Calculated properties

1. CuPt-ordered In₀.₅Al₀.₅P (space group R3m): PBEsol on HSE06 bands + SOC hole mobility at 300 K (in the basal plane) 223.8 cm²/(V s), hole mobility at 300 K (across the stress, on average) 223.8 cm²/(V s)
2. CdInPS (space group R3m): PBEsol on HSE06 bands + SOC (remark: doubtful) hole mobility at 300 K (in the basal plane) 135.1 cm²/(V s), hole mobility at 300 K (along c) 28.34 cm²/(V s), hole mobility at 300 K (along the stress) 28.34 cm²/(V s), hole mobility at 300 K (across the stress, on average) 135.1 cm²/(V s)
3. wurtzite indium nitride (space group P6₃mc): PBEsol on HSE06 bands + SOC hole mobility at 300 K (in the basal plane) 57.79 cm²/(V s), hole mobility at 300 K (along c) 48.80 cm²/(V s), hole mobility at 300 K (in the strained plane, on average) 53.30 cm²/(V s), hole mobility at 300 K (normal to the strained plane) 57.79 cm²/(V s); vs measured: hole mobility 30 cm²/(V s) (wurtzite, 300 K)
4. TiSnS₄ (space group P3̄m1): PBEsol on HSE06 bands + SOC (remark: doubtful) hole mobility at 300 K (in the basal plane) 58.25 cm²/(V s), hole mobility at 300 K (along c) 15.36 cm²/(V s), hole mobility at 300 K (in the strained plane, on average) 58.25 cm²/(V s), hole mobility at 300 K (normal to the strained plane) 15.36 cm²/(V s)
5. ordered Sc₀.₂₅Ga₀.₅Al₀.₂₅N (space group P3m1): PBEsol on HSE06 bands + SOC hole mobility at 300 K (in the basal plane) 42.38 cm²/(V s), hole mobility at 300 K (along c) 0.074 cm²/(V s), hole mobility at 300 K (in the strained plane, on average) 42.38 cm²/(V s), hole mobility at 300 K (normal to the strained plane) 0.074 cm²/(V s)
6. silicon phosphide (SiP) (space group R3m): PBEsol on HSE06 bands + SOC hole mobility at 300 K (in the basal plane) 115.0 cm²/(V s)
7. CaMgTe₂ (space group R3̄m): PBEsol on HSE06 bands + SOC hole mobility at 300 K (in the basal plane) 40.47 cm²/(V s), hole mobility at 300 K (along c) 75.96 cm²/(V s), hole mobility at 300 K (in the strained plane, on average) 40.47 cm²/(V s), hole mobility at 300 K (normal to the strained plane) 75.96 cm²/(V s)
8. InBPSb (space group R3m): PBEsol on HSE06 bands + SOC hole mobility at 300 K (in the basal plane) 1468 cm²/(V s), hole mobility at 300 K (across the stress, on average) 1468 cm²/(V s)